Computed values

| Crystal | Symmetry | System | Theory | Remark | Result |
|---|---|---|---|---|---|
| Sc2InN3 | Immm, #71 | -0.8% (010) biaxial strain | PET-MAD-S 1.6 (machine-learned potential) | - | energy relative to the unstrained cell 1.734 meV/atom; mean in-plane stress, positive in tension -3.074 GPa |
| Sn2Se3S | C2, #5 | - | r2SCAN | - | density 4.425 g/cm³; mean distance to the nearest neighbour 2.483 Å; lattice constant a 11.88 Å; lattice constant b 6.107 Å; lattice constant c 6.019 Å; β of the conventional cell 119.5 ° |
| Y3LiAl2 | P4/mmm, #123 | - | PBEsol | without LO-TO splitting | top optical phonon 305 cm-1 |
| CoWF6 | R-3, #148 | - | MS-B86bl | - | net moment 0.12 μB/atom |